First-principles data

Calculations on Ir (fcc) Σ=3 asymmetric tilt boundary, GB planes (552)/(112), rotation axis [1-10] with r2SCAN meta-GGA (remark: not checked against measurements) yield a separation energy per unit area with respect to the crystal's relaxed free surfaces of 5.14 J/m^2 and a W_sep (perfect crystal, cleaved on the boundary planes) of 5.92 J/m^2.

With r2SCAN meta-GGA, we obtain for the Σ59 (553)[1-10] symmetric tilt grain boundary in rock-salt TiN (remark: not checked against measurements) a separation energy per unit area with respect to the crystal's relaxed free surfaces of 3.94 J/m^2 and a W_sep (perfect crystal, cleaved on the boundary planes) of 6.42 J/m^2.